First-principles data

- Ru at the Σ5 [001] symmetric tilt grain boundary with (310) boundary plane in fcc Cu, replacing Cu, 4.95 solute atoms per nm²: LDA + Landauer transport (remark: the same calculation in r2SCAN missed its lab check on pure metals' clean boundaries; what a magnetic solute adds depends strongly on the functional; the functionals differ on the solute's moment; may not be converged; its magnetic state is unsure) specific resistance added to the clean boundary's 0.477 fΩ m², specific resistance 0.625 fΩ m², mean electron reflection probability 41.7 %, Landauer conductance per area 0.6680 ×10¹⁵ S/m²
- B at the Σ11 (113)[1-10] symmetric tilt grain boundary in bcc Mo, interstitial, 1.01 solute atoms per nm²: PBEsol + Landauer transport (remark: the same calculation in r2SCAN missed its lab check on pure metals' clean boundaries; may not be converged; the boundary changed form in its last relaxation) specific resistance added to the clean boundary's -0.020 fΩ m², specific resistance 0.796 fΩ m², mean electron reflection probability 50.1 %, Landauer conductance per area 0.6291 ×10¹⁵ S/m²
- B at the symmetric (112̄4)[11̄00] tilt GB in Ru (hcp), interstitial, 3.1 solute atoms/nm²: r2SCAN + Landauer transport (remark: this method missed its lab check on pure metals' clean boundaries; may not be converged) specific resistance added to the clean boundary's -0.054 fΩ m², specific resistance 0.689 fΩ m², mean electron reflection probability 54.8 %, Landauer conductance per area 0.7960 ×10¹⁵ S/m²
- Ni-site Co in the Σ5 (310)/[001] symmetric tilt GB of NiAl with the CsCl structure, solute coverage of 3.86 nm⁻²: LDA + Landauer transport (remark: the same calculation in r2SCAN missed its lab check on pure metals' clean boundaries; the solute hardly binds there; the solute's site lies off the boundary plane; what a magnetic solute adds depends strongly on the functional; the functionals differ on the solute's moment; may not be converged; its magnetic state is unsure) specific resistance added to the clean boundary's 0.129 fΩ m², specific resistance 0.679 fΩ m², mean electron reflection probability 40.6 %, Landauer conductance per area 0.5985 ×10¹⁵ S/m²